Calculated properties

Compound	Case	Method	Remark	Result
H3PO4-mediated Si–N bond hydrolysis in Si(OH)3–N(CH3)SiH3 (SiCN cluster model) in water	microsolvated by 3 extra waters, 1 mol/L etchant, associative route	ωB97M-V/C-PCM//B3LYP-D4	this method missed its lab check; the change with temperature is unreliable; another of the molecules may react from a side branch more easily; ωB97M-V's Si-N barriers are far below those from measured etch rates	log10 of the Eyring rate per bond in s⁻¹ (80 °C, 1 mol/L of etchant) 6.2; log10 of the Eyring rate per bond in s⁻¹ (160 °C, 1 mol/L of etchant) 5.5
Si-N bond breaking by H2O (aqueous, Si3N4 cluster model Si(NH2)3-NH2)	in neat water with 4 additional explicit waters, associative route	LC-ωPBE-D3(BJ)/SMD//B3LYP-D4	this method missed its lab check; the change with temperature is unreliable; ωB97M-V's Si-N barriers are far below those from measured etch rates	log10 of the Eyring rate per bond in s⁻¹ (80 °C, in pure water) 0.5; log10 of the Eyring rate per bond in s⁻¹ (160 °C, in pure water) 1.1
the aqueous cleavage of the Sn-O bond of Sn(OH)3-OSn(OH)3 (a cluster model of SnO2) by H2PO4⁻	3 further explicit waters, etchant at 1 mol/L, a path on which the metal first binds the new group	LC-ωPBE-D3(BJ)/SMD//B3LYP-D4	this method missed its lab check; rough, as its top isn't a saddle; the metal has fewer neighbors than in many solids, so may react far more easily than its film; the metal may hold too few waters; ωB97M-V's barriers on metals are below measured ones; forms with a further bridge, which can be much lower, were left out	log10 of the Eyring rate per bond in s⁻¹ (25 °C, 1 mol/L of etchant) 5.6
W–O bond cleavage in WO2(OH)-OWO2OH (a cluster model of WO3) by F⁻ in aqueous solution	4 additional explicit H₂O, etchant at 1 mol L⁻¹, path starting with binding of the new group at the metal center	r2SCAN-D4/SMD//B3LYP-D4	this method missed its lab check; the change with temperature is unreliable; the metal has fewer neighbors than in many solids, so may react far more easily than its film; the metal may hold too few waters; ωB97M-V's barriers on metals are below measured ones; forms with a further bridge, which can be much lower, were left out	log10 of the Eyring rate per bond in s⁻¹ (80 °C, 1 mol/L of etchant) 7.0
H3O⁺-assisted hydrolytic cleavage of the Ge–O linkage of Ge(OH)3-OSiH3 (a molecular model of SiGe oxide) in water	microsolvated by 6 extra waters, 1 mol/L etchant, associative route	ωB97M-V/C-PCM//B3LYP-D4	this method missed its lab check; the change with temperature is unreliable; probably too high, as the hydronium must stay beside the bond	log10 of the Eyring rate per bond in s⁻¹ (80 °C, 1 mol/L of etchant) 3.8; log10 of the Eyring rate per bond in s⁻¹ (160 °C, 1 mol/L of etchant) 3.5
aqueous-phase scission of the scandium–oxygen bond in Sc(OH)2(H2O)-OSc(OH)2(H2O) (a molecular model for Sc2O3) by H3PO4	3 additional explicit H₂O, etchant at 1 mol L⁻¹, path starting with binding of the new group at the metal center	ωB97M-V/C-PCM//B3LYP-D4	this method missed its lab check; the change with temperature is unreliable; the metal has fewer neighbors than in many solids, so may react far more easily than its film; the metal may hold too few waters; ωB97M-V's barriers on metals are below measured ones; forms with a further bridge, which can be much lower, were left out	log10 of the Eyring rate per bond in s⁻¹ (80 °C, 1 mol/L of etchant) 6.4; log10 of the Eyring rate per bond in s⁻¹ (160 °C, 1 mol/L of etchant) 7.7
wet-etch step in which HF cleaves the Si-O bond of Si(CH2CH2CF3)(OH)2-OSiH3, a cluster representing a low-κ film or a silane monolayer, in aqueous solution	microsolvated by 3 extra waters, 1 mol/L etchant, associative route	r2SCAN-D4/SMD//B3LYP-D4	this method missed its lab check; the change with temperature is unreliable	log10 of the Eyring rate per bond in s⁻¹ (80 °C, 1 mol/L of etchant) 2.8
aqueous-phase scission of the tantalum–oxygen bond in TaO(OH)2-OTaO(OH)2 (a molecular model for Ta2O5) by H3PO4	6 additional explicit H₂O, etchant at 1 mol L⁻¹, path starting with binding of the new group at the metal center	PBE0-D3(BJ)/SMD//B3LYP-D4	this method missed its lab check; the change with temperature is unreliable; the metal has fewer neighbors than in many solids, so may react far more easily than its film; the metal may hold too few waters; ωB97M-V's barriers on metals are below measured ones; forms with a further bridge, which can be much lower, were left out	log10 of the Eyring rate per bond in s⁻¹ (80 °C, 1 mol/L of etchant) 2.8; log10 of the Eyring rate per bond in s⁻¹ (160 °C, 1 mol/L of etchant) 4.6
aqueous cleavage of the Si-O bond of Si(OH)2-O in the ring Si(OH)2O(SiH2O)4 (a cluster model of SiO2) by OH⁻ with N(CH3)4⁺	with 3 extra water molecules treated explicitly, 1 mol L⁻¹ preassembled etchant, via an associative pathway	ωB97M-V/C-PCM//B3LYP-D4	this method missed its lab check; the change with temperature is unreliable	log10 of the Eyring rate per bond in s⁻¹ (80 °C, 1 mol/L of preassociated etchant) 4.9
wet-chemical cleavage of Si(OSiH3)(SiH3)2-H at the Si-H bond by OH⁻ together with N(CH3)4⁺ in aqueous medium, as a model of native oxide on Si	with 3 extra water molecules treated explicitly, 1 mol L⁻¹ preassembled etchant, via an associative pathway	r2SCAN-D4/SMD//B3LYP-D4	this method missed its lab check; the change with temperature is unreliable; rough, as its top isn't a saddle	log10 of the Eyring rate per bond in s⁻¹ (80 °C, 1 mol/L of preassociated etchant) 6.5
GeH3-OH + OH⁻ in water (Ge-O bond cleavage)	microsolvated by 3 extra waters, 1 mol/L etchant, associative route	LC-ωPBE-D3(BJ)/SMD//B3LYP-D4	this method missed its lab check; the change with temperature is unreliable	log10 of the Eyring rate per bond in s⁻¹ (80 °C, 1 mol/L of etchant) 5.1
combined HF and H3O⁺ cleavage of the Si-O bond of Si(CH2Cl)(CH3)2-OSiH3, a cluster model of a silylated oxide or low-k film, in water	direct mechanism with no adduct intermediate, 3 additional explicit waters, preformed etchant complex at 1 mol/L	PBE0-D3(BJ)/SMD//B3LYP-D4	this method missed its lab check; the change with temperature is unreliable	log10 of the Eyring rate per bond in s⁻¹ (80 °C, 1 mol/L of preassociated etchant) -1.5